First-principles data

Calculations on a substitutional Fe impurity at the Si site in D88 Si<sub>3</sub>Zr<sub>5</sub> (on 1 of 12 sublattice sites) with HSE06 yield a substitutional energy of 3.05 eV.